Calculated properties

HSE06 run on CoNi5(110) surface (P4/mmm), thickness t = 6.9 Å finished: calculated energy band gap = 0.00 eV
AM05 run on Ca2AsI (R-3m), (11-20) surface, 8.7 Å film (remark: doubtful: it includes the strain energy of another functional's geometry) finished: surface energy γ = 0.68 J m-2
r2SCAN run on Y3Cu8Ga (Cm), Sc_Y (next to 12 Cu, 1 Ga and 3 Y), substitution level 1/9 finished: cell parameter a = 8.812 Å, cell parameter along the b axis = 5.090 Å, c-axis length = 8.889 Å, average distance from the dopant site to its 16 nearest neighbors = 3.016 Å, change in cell volume per atom = -0.977 %
r2SCAN run on Sr2Ti3O8 (C2/m), Ta substituting for Ti (site 2 of 2), 1 in 6 finished: net spin magnetization integrated over the cell = 1 μ_B, maximum spin magnetic moment on a single atom = 0.444 μ_B
LDA run on MgZn5STe4Se (Pm) finished: calculated energy band gap = 0.91 eV
r2SCAN run on NaPt3O4 (Pm-3n), P_O, substitution level 1/16 finished: substitutional energy = 2.23 eV
PBEsol run on AlB3P4 (R3m), neutral B-on-P antisite (site 3 of 4), 32-atom cell finished: average DOS within approximately ±0.4 eV of the Fermi level = 0.079 states/eV per atom
GAM run on U3ReO12 (Im-3m) finished: magnetic moment = 0.06 μB/atom
r2SCAN run on SrLaAg10 (Pmmm), V_Ag^{0} (site 2 of 5), simulation box of 24 atoms finished: mean outward relaxation of the nearest neighbours around the defect = -0.022 Å, greatest distance moved by any host atom = 0.025 Å
PBEsol run on YNiCu(110) surface (Pmma), thickness t = 9.4 Å finished: electron work function = 3.23 eV
r2SCAN run on Mo5RuAgAl (Pmm2), O_i^{0}, 32-atom supercell, referenced to the pure elements finished: formation enthalpy = -1.12 eV
HSE06 run on CrRu2Zn(110) surface (P4/mmm), thickness t = 8.1 Å finished: calculated energy band gap = 0.00 eV
MS-PBEl run on HfZr5Al2N2 (Amm2) finished: average DOS within approximately ±0.4 eV of the Fermi level = 0.563 states/eV per atom, energy relative to the composition-weighted average of Hf3AlN and Zr3AlN in their Cmcm forms = 0.987 meV per atom
r²SCAN0 run on chalcopyrite ZnGeP2 (I-42d), Re substituting for Ge, 1 in 8 finished: calculated HOMO-LUMO gap = 1.423 eV, net spin magnetization integrated over the cell = 1 μ_B, maximum spin magnetic moment on a single atom = 0.568 μ_B
SOGGA run on VRh (P4/mmm), W_V, substitution level 1/16 finished: average DOS within approximately ±0.4 eV of the Fermi level = 1.063 states/eV per atom
PBEsol run on HgZn2S2Te (Imm2), (100) surface, 4.0 Å film finished: VBM depth below vacuum = 5.64 eV
r2SCAN run on MgHg2Te3(010) surface (Imm2), thickness t = 6.9 Å finished: VBM depth below vacuum = 5.64 eV
EAM (force field) run on W6Mo (C2/m) finished: bulk modulus B = 303 GPa
HISS run on Zr4AlN2 (Cmcm), P_N, dopant: P, 12.5% finished: average DOS within approximately ±0.4 eV of the Fermi level = 0.316 states/eV per atom
HISS run on Nb2V2C3 (R3m) finished: average DOS within approximately ±0.4 eV of the Fermi level = 0.328 states/eV per atom
LDA run on PbCdBr2I2 (C2/m), atomically thin sheet, number of layers: 1 finished: calculated energy band gap = 2.48 eV
PET-OMat-S (machine-learned potential) run on Mg2Ag3In(010) surface (Cmmm), thickness t = 6.9 Å finished: surface energy γ = 0.56 J m-2
r2SCAN run on SrCu2O3 (Cmmm), Hf_Sr, substitution level 1/6 finished: average DOS within approximately ±0.4 eV of the Fermi level = 0.323 states/eV per atom
HSE06 run on SrCaSi4(100) surface (I-4m2), thickness t = 8.6 Å finished: calculated energy band gap = 0.00 eV